According to r2SCAN+rVV10, a free-standing (101) slab of polar orthorhombic (Pca21) Hf0.5Zr0.5O2 with 8 cation layers (polar axis c, Hf and Zr in alternate planes, with 2 × (F⁻ added on the positive face and O replaced by F on the negative face) per 37 Å² cell) (remark: not checked against measurements; it may have no barrier to the lower form; only metastable) has a mean bond length of F bound to 3 cations (inside the film) of 2.27 Å and a mean Bader charge of F bound to 3 cations (inside the film) of -0.81 e.
According to r2SCAN+rVV10, the 2-cation-layer free-standing (0001) slab of hexagonal wurtzite ZnO (P63mc) (2×2 cell, with 2 × (F⁻ added on the positive face and H⁺ added on the negative face) per 36 Å² cell) (remark: not checked against measurements) has a mean bond length of F bound to 3 cations (at the polarization's positive face) of 2.14 Å, a mean Bader charge of F bound to 3 cations (at the polarization's positive face) of -0.77 e, a mean bond length of O bound to 4 cations (at the polarization's positive face) of 1.98 Å and a mean Bader charge of O bound to 4 cations (at the polarization's positive face) of -1.25 e.